{"formula": "InGaSSe", "sg": "P2/m", "xc": "HSE06 hybrid DFT", "remark": "doubtful: it includes the strain energy of another functional's geometry", "formation energy [eV/atom]": -0.59}
{"formula": "SrPtO₃", "sg": "Cmcm", "xc": "HISS+SOC", "calculated band gap [eV]": 3.79}
{"formula": "CaSc4Zn5", "sg": "P4/mmm", "case": "(101) surface, 6.6 Å film", "xc": "r2SCAN meta-GGA", "work function [eV]": 3.43}
{"formula": "(110)-oriented Mg₂Zr₂Ti surface", "sg": "I4/mmm", "case": "thickness t = 6.4 Å", "xc": "r2SCAN meta-GGA", "surface energy [J/m2]": 1.47}
{"formula": "(0001)-oriented AsTe₂ surface", "sg": "P3̄m1", "case": "thickness t = 10.9 Å", "xc": "HLE17", "density of states within about 0.2 eV of the Fermi level [states/eV per atom]": 1.304}
{"formula": "Sn₂TiO₄", "sg": "P4₂/mbc", "xc": "SevenNet-l3i5 (machine-learned potential)", "formation energy [eV/atom]": -2.04}
{"formula": "Co3NiSiGe", "sg": "Pmn21", "xc": "MACE-MPA-0 (machine-learned potential)", "volume [Å³/atom]": 11.2}
{"formula": "TaRu₂Ge", "case": "slab model of the (100) surface, approximately 8 Å thick, indexed in the ordered unit cell, with Os on the outermost Ru sites", "xc": "optB88-vdW", "work function [eV]": 4.61}
{"formula": "Hg₂NbF₆", "sg": "P3̄1m", "case": "neutral fluorine vacancy, relative to the pure elements, supercell of 27 atoms", "xc": "DFT (PBEsol)", "formation energy [eV]": 2.41}
{"formula": "zinc(II) selenide (ZnSe)", "case": "zinc-site ruthenium, sublattice concentration 1/16", "xc": "DFT-LDA", "remark": "doubtful: it includes the strain energy of another functional's geometry", "substitution energy [eV]": 3.87}
{"formula": "ZrMoWO₈", "sg": "Cc", "xc": "DFT (PBEsol)", "mean electron effective mass [m_e]": 2.05}
{"formula": "YSc₄Ir₅", "sg": "P4/mmm", "case": "neutral scandium vacancy (14-fold site), relative to the pure elements, supercell of 40 atoms", "xc": "r2SCAN meta-GGA", "remark": "doubtful", "formation energy [eV]": 4.10}
{"formula": "YMnAlS₄", "sg": "Imma", "case": "neutral yttrium vacancy, 28 atoms per supercell", "xc": "HSE06 hybrid DFT", "remark": "not the ground state", "net spin moment of the cell [μB]": 17, "largest spin moment on one atom [μB]": 4.182}
{"formula": "(100)-oriented HfTi₂Ge₂ surface", "sg": "P4/mbm", "case": "thickness t = 10.4 Å", "xc": "r2SCAN meta-GGA", "work function [eV]": 3.97}
{"formula": "Hf5Ru4Co", "sg": "P4/mmm", "case": "(101) surface, 12.5 Å film", "xc": "r²SCAN+rVV10", "calculated band gap [eV]": 0.00}
{"formula": "Sc2Pd5Al", "sg": "Pbam", "case": "neutral N interstitial, 32-atom cell", "xc": "HSE06 hybrid DFT", "density of states within about 0.4 eV of the Fermi level [states/eV per atom]": 0.299}
{"formula": "CrPdP", "case": "slab model of the (101̄0) surface, ~11 Å thick, outermost Cr replaced by W", "xc": "rev-vdW-DF2", "net magnetic moment [μB/atom]": 0.56}
{"formula": "SnGeIn₄Te₈", "sg": "C2/m", "case": "free-standing 2D crystal, 1 monolayer", "xc": "r²SCAN+rVV10", "formation energy [eV/atom]": -0.27}
{"formula": "(010)-oriented K₂AgVS₄ surface", "sg": "Fddd", "case": "thickness t = 9.6 Å", "xc": "PET-MAD-S 1.6+D3(BJ) (machine-learned potential)", "surface energy [J/m2]": 0.44}
{"formula": "Ca₃Ag₂Ge₄", "sg": "C2/m", "xc": "MACE-MPA-0 (machine-learned potential)", "lowest optical phonon at the zone centre (negative if imaginary) [cm⁻¹]": 31.33}
{"formula": "Sc6ZnTe2", "sg": "P-62m", "xc": "r2SCAN meta-GGA", "lattice constant a [Å]": 7.753, "lattice constant c [Å]": 3.859, "density [g/cm³]": 4.880, "mean distance to the nearest neighbour [Å]": 2.889, "shortest distance between two atoms [Å]": 2.712}
{"formula": "(110)-oriented NbRuNiAl surface", "sg": "F4̄3m", "case": "thickness t = 6.4 Å", "xc": "HISS", "remark": "doubtful: it includes the strain energy of another functional's geometry", "surface energy [J/m2]": 2.13}
{"formula": "orthorhombic perovskite lanthanum yttrium oxide", "case": "yttrium-site lead, sublattice concentration 1/8", "xc": "DFT (PBEsol)", "remark": "doubtful", "net spin moment of the cell [μB]": 0.407, "largest spin moment on one atom [μB]": 0.079}
{"formula": "Ba₂MgH₆", "sg": "P3̄m1", "xc": "HSE06 hybrid DFT", "calculated band gap [eV]": 3.89}
{"formula": "Ta₇Nb", "sg": "I4/mmm", "case": "tantalum-site zirconium (site 1 of 3), 14.3% Zr-doped", "xc": "r2SCAN meta-GGA", "density of states within about 0.4 eV of the Fermi level [states/eV per atom]": 1.351}
{"formula": "(100)-oriented In₂GaTe₂Se surface", "sg": "I4mm", "case": "thickness t = 6.3 Å", "xc": "HSE06 hybrid DFT", "calculated band gap [eV]": 0.00}
{"formula": "γ-molybdenum monocarbide", "sg": "P6̄m2", "case": "carbon-site silicon, sublattice concentration 1/18", "xc": "BLYP", "remark": "doubtful: it includes the strain energy of another functional's geometry", "substitution energy [eV]": 2.67}
{"formula": "Hf₆NO", "sg": "R3̄", "xc": "HSE06 hybrid DFT", "remark": "doubtful: it includes the strain energy of another functional's geometry", "formation energy [eV/atom]": -1.20}
{"formula": "Co2Al2Si", "sg": "P-3m1", "case": "Pb substituting for Al, 1 in 12", "xc": "r²SCAN+rVV10", "substitution energy [eV]": 2.06}
{"formula": "rubidium nickel tribromide (RbNiBr₃)", "sg": "P6₃/mmc", "case": "(112̄0) slab, thickness t = 7.2 Å", "xc": "r2SCAN meta-GGA", "remark": "not the ground state", "ionization energy [eV]": 6.06}
{"formula": "TiRh₂", "sg": "Cmmm", "xc": "PET-OMAD-S (machine-learned potential)", "formation energy [eV/atom]": -0.72}
{"formula": "TiTaPt₂Al₄", "sg": "Pmm2", "case": "neutral platinum vacancy (next to 6 Al, 2 Pt, 2 Ta and 2 Ti), relative to the pure elements, supercell of 32 atoms", "xc": "PET-OMAD-S (machine-learned potential)", "formation energy [eV]": 3.02}